First-principles data

[DD-PBE0 on HSE06 geometries] alpha-aluminum oxide, C on the O site adjacent to La on the Al site (CO–LaAl), charge -1, spin 1/2, about C1 symmetry, nucleus: O with 3 Al at 1.80 to 1.93 Å and 1 La at 2.19 Å, 4.26 Å from the atom with the most spin: isotropic ¹⁷O hyperfine coupling a = -7.97 MHz, axial ¹⁷O hyperfine coupling b (A∥ = a + 2b) = -2.39 MHz, quadrupole coupling eQVzz/h of ¹⁷O = 3.66 MHz, net spin on the atom (in its Voronoi cell) = 0.013 electrons
[r2SCAN] zinc blende SiGe (F-43m), interstitial F adjacent to interstitial O (F_i–O_i), an ordered alloy, charge +1, Cs symmetry, local vibrational mode: the 4th highest of 5, in a phonon gap: share of the mode's kinetic energy (on the defect's O) = 0.02, angle of the motion from a ⟨111⟩ direction (for the defect's F) = 11 degrees
[CCSD(T)//ωB97X-D3(BJ)] gas-phase reaction SiHCl3 + CH3SH → SiHCl2SCH3 + HCl: reaction enthalpy at 298 K = 27.9 kJ/mol
[r²SCAN+rVV10 on r²SCAN geometries] interstitial Ge in amorphous ZrO2, total charge +1, E_F halfway between the band edges, sample mean over cells with the metal at each cell's lowest-energy site (remark: not checked against measurements; a learned potential made the glass; charge or spin leaves the guest in some cells): solution energy (against bulk Ge) = 1.21 eV, solution energy (against a free Ge atom) = -2.85 eV
[rev-vdW-DF2] Ga on In's site beside a vacancy of Se in free-standing monolayer InSe (remark: not checked against measurements): formation energy when neutral (from solid Ga, solid In and solid Se) = 2.12 eV
[rev-vdW-DF2] a-HfO2 terminated by OH at an areal density of 6.7 nm⁻², band of the antisymmetric Hf-O stretch of OH bonded to two Hf (the lower in wavenumber of 2 such; one mode per cell) at the reacting site before the step O-HfCl3* + H2O → O-HfCl2(OH)* + HCl (earlier: HfCl4 binds at O-H and loses Cl as HCl), simulation cell of 1.2 nm² (remark: such values missed their lab check in r2SCAN+rVV10; one small patch, and a learned potential made the glass): harmonic wavenumber = 500 cm-1
[DD-PBE0 on HSE06 geometries] beta-Ga2O3 (C2/m), Cd on Ga's site, charge 0, spin 1/2, on the Ga site with 6 O at a mean 2.00 Å, about C1 symmetry, nucleus: Ga with 6 O at 1.94 to 2.03 Å, 2.02 Å from the atom with the most spin (remark: the isotropic part lacks core polarization): isotropic ⁶⁹Ga hyperfine coupling a = -45.5 MHz, axial ⁶⁹Ga hyperfine coupling b (A∥ = a + 2b) = 0.17 MHz
[HSE06 ΔSCF on r²SCAN+rVV10 geometries] α-cristobalite SiO2(101) with 4.9 single silanols per nm², C atom (bonded to 2 H, O and C; one of 4 alike) of intact adsorbed Zr(OEt)4, coverage 0.61 per nm² (remark: its lab check passed, but had no case like this): core-level C 1s binding energy (from the vacuum level of the adsorbate-free surface, calibrated to one measured line) = 291.80 eV